Computed values

Crystal & Space group & Theory & Result \\
\hline
ScCo4Ru & No. 216 & r2SCAN meta-GGA & electron occupation of the 3d subshell per scandium atom 2.0; EF-referenced center of mass of the occupied Sc 3d partial DOS -2.44 eV; electron occupation of the 3d subshell per cobalt atom 7.7; EF-referenced center of mass of the occupied Co 3d partial DOS -2.89 eV; electron occupation of the 4d subshell per ruthenium atom 7.4; EF-referenced center of mass of the occupied Ru 4d partial DOS -2.45 eV \\
La2AuScTe5 & No. 36 & r²SCAN+rVV10 & electron occupation of the 5d subshell per lanthanum atom 1.9; electron occupation of the 4f subshell per lanthanum atom 0.2; centre of gravity of the occupied La 4f states with respect to the top of the valence band -2.10 eV; electron occupation of the 5d subshell per gold atom 9.7; centre of gravity of the occupied Au 5d states with respect to the top of the valence band -4.76 eV; electron occupation of the 3d subshell per scandium atom 1.8 \\
PtAg6Au12 & No. 148 & r2SCAN meta-GGA & electron occupation of the 5d subshell per platinum atom 9.3; EF-referenced center of mass of the occupied Pt 5d partial DOS -2.34 eV; electron occupation of the 4d subshell per silver atom 9.9; EF-referenced center of mass of the occupied Ag 4d partial DOS -4.60 eV; electron occupation of the 5d subshell per gold atom 9.8; EF-referenced center of mass of the occupied Au 5d partial DOS -4.30 eV \\
NiRhPdGa & No. 216 & r2SCAN meta-GGA & electron occupation of the 4s subshell per gallium atom 1.2; EF-referenced center of mass of the occupied Ga 4s partial DOS -7.36 eV; electron occupation of the 4p subshell per gallium atom 2.2; EF-referenced center of mass of the occupied Ga 4p partial DOS -4.10 eV \\
Rh2HfIn & No. 139 & r2SCAN meta-GGA & electron occupation of the 4d subshell per rhodium atom 8.4; EF-referenced center of mass of the occupied Rh 4d partial DOS -2.96 eV; electron occupation of the 5d subshell per hafnium atom 2.8; EF-referenced center of mass of the occupied Hf 5d partial DOS -3.21 eV; electron occupation of the 5s subshell per indium atom 1.1; EF-referenced center of mass of the occupied In 5s partial DOS -6.90 eV \\
Mg4In2Ga5 & No. 10 & r2SCAN meta-GGA & electron occupation of the 5s subshell per indium atom 1.3; EF-referenced center of mass of the occupied In 5s partial DOS -5.16 eV; electron occupation of the 5p subshell per indium atom 2.2; EF-referenced center of mass of the occupied In 5p partial DOS -3.19 eV; electron occupation of the 4s subshell per gallium atom 1.4; EF-referenced center of mass of the occupied Ga 4s partial DOS -5.97 eV \\
Cs4YF7 & C2/m & r2SCAN meta-GGA & electron occupation of the 5p subshell per cesium atom 5.9; centre of gravity of the occupied Cs 5p states with respect to the top of the valence band -5.42 eV; electron occupation of the 4d subshell per yttrium atom 1.0; centre of gravity of the occupied Y 4d states with respect to the top of the valence band -2.63 eV; electron occupation of the 2p subshell per fluorine atom 5.7; centre of gravity of the occupied F 2p states with respect to the top of the valence band -1.40 eV \\
Fr2Ag2SeS & No. 11 & r²SCAN+rVV10 & electron occupation of the 4d subshell per silver atom 9.8; centre of gravity of the occupied Ag 4d states with respect to the top of the valence band -3.37 eV; electron occupation of the 4p subshell per selenium atom 5.1; centre of gravity of the occupied Se 4p states with respect to the top of the valence band -1.28 eV; electron occupation of the 3p subshell per sulfur atom 5.1; centre of gravity of the occupied S 3p states with respect to the top of the valence band -1.52 eV \\
LaAu3In7 & No. 167 & r2SCAN meta-GGA & electron occupation of the 5d subshell per lanthanum atom 2.2; EF-referenced center of mass of the occupied La 5d partial DOS -2.20 eV; electron occupation of the 4f subshell per lanthanum atom 0.2; EF-referenced center of mass of the occupied La 4f partial DOS -1.60 eV; electron occupation of the 5d subshell per gold atom 9.5; EF-referenced center of mass of the occupied Au 5d partial DOS -5.19 eV \\
CoCr2Ti3(PO4)6 & No. 1 & r²SCAN+U & electron occupation of the 3p subshell per phosphorus atom 1.0; centre of gravity of the occupied P 3p states with respect to the top of the valence band -7.67 eV; electron occupation of the 2p subshell per oxygen atom 5.0; centre of gravity of the occupied O 2p states with respect to the top of the valence band -5.46 eV \\
Ga2Al & Cmmm & r2SCAN meta-GGA & electron occupation of the 4s subshell per gallium atom 1.2; EF-referenced center of mass of the occupied Ga 4s partial DOS -5.45 eV; electron occupation of the 4p subshell per gallium atom 1.9; EF-referenced center of mass of the occupied Ga 4p partial DOS -4.55 eV; electron occupation of the 3p subshell per aluminum atom 1.8; EF-referenced center of mass of the occupied Al 3p partial DOS -4.91 eV \\
Ba5GaAt5 & C2/m & r²SCAN+rVV10 & electron occupation of the 6p subshell per astatine atom 5.7; EF-referenced center of mass of the occupied At 6p partial DOS -4.56 eV \\
Ca3Co2Ge4 & No. 12 & r2SCAN meta-GGA & electron occupation of the 3d subshell per cobalt atom 7.9; EF-referenced center of mass of the occupied Co 3d partial DOS -2.07 eV; electron occupation of the 4s subshell per germanium atom 1.6; EF-referenced center of mass of the occupied Ge 4s partial DOS -8.67 eV; electron occupation of the 4p subshell per germanium atom 3.4; EF-referenced center of mass of the occupied Ge 4p partial DOS -2.71 eV \\
Mg8Rh2Au & No. 12 & r2SCAN meta-GGA & electron occupation of the 4d subshell per rhodium atom 9.0; EF-referenced center of mass of the occupied Rh 4d partial DOS -2.11 eV; electron occupation of the 5d subshell per gold atom 9.8; EF-referenced center of mass of the occupied Au 5d partial DOS -5.06 eV \\
Ba2AgBi3 & No. 25 & r²SCAN+rVV10 & electron occupation of the 5p subshell per barium atom 6.0; EF-referenced center of mass of the occupied Ba 5p partial DOS -14.34 eV; electron occupation of the 4d subshell per silver atom 9.9; EF-referenced center of mass of the occupied Ag 4d partial DOS -5.18 eV; electron occupation of the 6s subshell per bismuth atom 1.9; EF-referenced center of mass of the occupied Bi 6s partial DOS -10.95 eV \\
LaHfPt2Al & No. 119 & r2SCAN meta-GGA & electron occupation of the 5d subshell per platinum atom 8.9; EF-referenced center of mass of the occupied Pt 5d partial DOS -3.97 eV; electron occupation of the 3p subshell per aluminum atom 2.3; EF-referenced center of mass of the occupied Al 3p partial DOS -3.07 eV \\